DFT results

We ran ωB97M(2) with measured sublimation enthalpies on the reaction Ir(hfac)(CO)2(g) + 3 CH3OH(g) → Ir(s) + 3/2 C2H2(g) + 7 CO(g) + 2 H2(g) + 6 HF(g) (hfac: hexafluoroacetylacetonate) (remark: the same calculation in ωB97M-V missed its lab check) and found that its reaction enthalpy at 298 K is 5.28 eV.